PET-MAD (a learned potential) gives O* on strained Cu(111) (ε = +5%) a O adsorption energy at 1/4 ML of -2.94 eV, a O adsorption energy from 1/4 to 1/2 ML of -1.82 eV, a O adsorption energy from 1/2 to 1 ML of -0.109 eV and a upright O vibration at 1/4 ML of 411 cm⁻¹.
DFT-r2SCAN gives a Σ17(530) boundary in molybdenum whose interstice 1 is occupied by carbon a segregation energy per defect of -2.24 eV, a boundary energy of 0.827 J/m², an excess volume of 0.308 Å and a specific resistance of 0.8069 fΩ m².
PET-MAD (a learned potential, unrelaxed) gives a-Ti$_{0.50}$Si$_{0.50}$/Si contact sample #14 with Si-site As in the film (site #10, neighbors 6 × Ti, 3 × Si) a segregation energy from the bulk of 0.119 eV.
LDA (SIESTA, on a learned potential's structure, single-ζ) gives a Σ11(113) grain boundary in Cu with C in hole 1 and C for its roomy atom and C for its tight atom, in a 3-fold cell a specific resistance of 0.9195 fΩ m².
r2SCAN (VASP, relaxed, spin orbit: False) predicts that In for Si in plane 3 (site 4, with 4 Si as neighbours) at a contact of amorphous Ti0.62Si0.38 on Si, sample 1 has a segregation energy from the bulk of -0.804 eV, a shift of the electron barrier of 0.332 eV and a volume added by the dopant of 7.01 Å³.
a tunnelling model on r2SCAN (VASP, relaxed, spin orbit: False) gives substitutional B on Si site 4 (1 Hf and 4 Si neighbors) in layer 2 of the a-Hf$_{0.50}$Si$_{0.50}$/Si interface (sample 1) a log10 of the contact resistivity in Ω cm² of -9.13.
HSE06+SOC predicts that Se for Si in the film (site 1, with 2 Ti and 4 Si as neighbours) at a contact of amorphous Ti0.50Si0.50 on Si, wide sample 4 has a segregation energy from the bulk of -3.08 eV and a shift of the electron barrier of 0.127 eV.
PET-MAD (a learned potential) gives the N jump between two O neighbors of Si⁴⁺ in amorphous SiO$_2$ (structure A, around site 2, Si-O-Si = 119° and 171°) an energy change in the hop of -0.054 eV and a migration barrier of 2.49 eV.
RPA (GPAW) predicts that oxygen on Ir(111) at -4.9% strain has a O adsorption energy at 1/4 ML of -1.41 eV, a O adsorption energy from 1/4 to 1/2 ML of -0.912 eV and a O adsorption energy from 1/2 to 1 ML of 0.426 eV.
PET-MAD (a learned potential) predicts that the S-decorated Ir Σ5(310) grain boundary (one S atom in each of interstitial voids 1 and 2) has a segregation energy per defect of -1.96 eV and an excess volume of 1.56 Å.
r2SCAN (our DFT code, on a learned potential's structure) gives a Σ13(320) grain boundary in Mo with O in hole 1 and its roomy atom taken out and S for its tight atom a specific resistance of 1.148 fΩ m².
PET-MAD (a learned potential) predicts that Ir Σ3(112) with substitutional Si at the expanded GB site has a segregation energy per defect of -0.294 eV and an excess volume of 0.817 Å.
PET-MAD (a learned potential) predicts that Si diffusion via the O–Si⁴⁺–O path at the +0.7%-strained SiO$_2$/Si(001) interface (model A, hop around site 8, ∠Si–O–Si = 134° and 125°) has a formation energy relative to the atom in crystalline Si of 4.30 eV and an energy change in the hop of -0.730 eV.
r2SCAN (our DFT code, on a learned potential's structure, mesh ang: 32) predicts that a Σ11(113) GB in Cu with two O interstitials (sites 1 and 2) in a 2× supercell has a segregation energy per defect of -0.774 eV and a boundary energy of -0.811 J/m².
PET-MAD (a learned potential) gives O$_2$ on the oxygen-precovered (111) surface of rhodium (1/2 monolayer, -2% strain) a O2 dissociation barrier of 0.00 eV and a O2 dissociative adsorption energy of -2.69 eV.
a tunnelling model on r2SCAN (VASP, relaxed) predicts that a-Ti$_{0.50}$Si$_{0.50}$/Si contact sample #8 with Si-site Sb in the film (site #13, neighbors 6 × Ti, 1 × Si) has a log10 of the contact resistivity in Ω cm² of -9.19.
PET-MAD (a learned potential) gives a Σ = 9 (114) CSL boundary in tungsten (second configuration) doped interstitially with N at site 1 a segregation energy per defect of -1.93 eV and an excess volume of 0.358 Å.
LDA (CP2K, on a learned potential's structure) predicts that the Ru (10$\bar{1}$1) grain boundary has a specific resistance of 0.2699 fΩ m².
OrbMol (a learned potential, on PBE0 structures) predicts that the insertion reaction of SiF(OH) with the H$_3$Sn–NH$_2$ σ bond has a binding energy of the complex of 76.09 kJ/mol, an insertion barrier of -45.23 kJ/mol and a reaction energy of -206.11 kJ/mol.
PET-MAD (a learned potential, unrelaxed) gives substitutional S on Ge site 1 (1 Ti and 4 Ge neighbors) in layer 1 of the a-Ti$_{0.50}$Ge$_{0.50}$/Ge interface (sample 1) a segregation energy from the bulk of -1.45 eV.
LDA (CP2K, on a learned potential's structure) gives a Σ17(410) GB in Mo a specific resistance of 0.788 fΩ m².
PET-MAD (a learned potential) predicts that the W Σ13(510) GB (structure 2) with one F interstitial at site 1 has a segregation energy per defect of -4.78 eV and an excess volume of 0.466 Å.
DFT-r2SCAN predicts that the S-doped Cu Σ17(410) grain boundary (interstitial positions 1 and 3 both occupied) has a segregation energy per defect of -1.34 eV, an excess volume of 1.57 Å and a specific resistance of 1.086 fΩ m².
r2SCAN (our DFT code) gives oxygen on Ni(111) (remark: may be unconverged) a change in work function at 1/4 ML of 0.89 eV.
r2SCAN (VASP, relaxed, spin orbit: False) gives a-Ti$_{0.62}$Si$_{0.38}$/Si contact sample #2 with Si-site Sn in the film (site #5, neighbors 8 × Ti, 1 × Si) a segregation energy from the bulk of 0.669 eV, a shift of the electron barrier of -0.00397 eV and a volume added by the dopant of 5.06 Å³.
DFT-r2SCAN gives a Σ5(310) grain boundary in Mo with O at interstitial site 3, substitutional C at the loose site and substitutional O at the tight site a segregation energy per defect of -2.11 eV, a boundary energy of -4.60 J/m², an excess volume of 1.68 Å and a specific resistance of 2.278 fΩ m².
PET-MAD (a learned potential) predicts that a Σ5(210) boundary in rhodium with Si occupying interstice 1 and P occupying interstice 2 has a segregation energy per defect of -0.969 eV, a boundary energy of -0.548 J/m² and an excess volume of 1.66 Å.
the mean of r2SCAN and BEEF-vdW gives oxygen on a monolayer of Ni on Zn on Ni(111) at +2% strain a O adsorption energy at 1/4 ML of -2.41 eV, a O adsorption energy from 1/4 to 1/2 ML of -1.50 eV, a O adsorption energy from 1/2 to 1 ML of 0.0763 eV, a change in work function at 1/4 ML of 0.66 eV, a upright O vibration at 1/4 ML of 491 cm⁻¹ and an energy of swapping the top two layers under oxygen of 0.074 eV/atom.
kinetic Monte Carlo on BEEF-vdW (Quantum ESPRESSO) gives O/V(110) after exposure to 300 L of O$_2$ at 250 K an oxygen coverage of 1 ML.
BEEF-vdW (VASP, free layers: 2, layers: 4, spin orbit: False) predicts that oxygen on a monolayer of Mg on Pb on Mg(0001) at +6% strain has a O adsorption energy at 1/4 ML of -4.39 eV and a O adsorption energy from 1/4 to 1/2 ML of -4.64 eV.
kinetic Monte Carlo on PET-MAD (a learned potential) gives oxygen adsorbed on a single atomic layer of rhodium on iridium (111) after a dose of 1000 langmuir of O$_2$ at 400 kelvin an oxygen coverage of 0.75 ML.
DFT-r2SCAN gives the Ru (11$\bar{2}$4) GB + C interstitial (site #2) a segregation energy per defect of -1.38 eV, a boundary energy of 1.26 J/m², an excess volume of 0.514 Å and a specific resistance of 0.5912 fΩ m².